- La7Pt3 (P6_3mc, no. 186): r2SCAN net transport spin polarization along the majority-spin direction 0.0 %, lowest plasma frequency ω_p along any direction 1.59 eV, maximum plasma frequency over all directions 2.00 eV, ρ_0λ 34.8 10⁻¹⁶ Ω m², ρλ along the best axis 26.5 10⁻¹⁶ Ω m², resistivity × electron MFP, worst axis 41.1 10⁻¹⁶ Ω m²
- LuTiB4 (P6/mmm, no. 191): r2SCAN net transport spin polarization along the majority-spin direction 0.0 %, lowest plasma frequency ω_p along any direction 5.22 eV, maximum plasma frequency over all directions 5.71 eV, ρ_0λ 11.5 10⁻¹⁶ Ω m², ρλ along the best axis 10.9 10⁻¹⁶ Ω m², resistivity × electron MFP, worst axis 12.9 10⁻¹⁶ Ω m²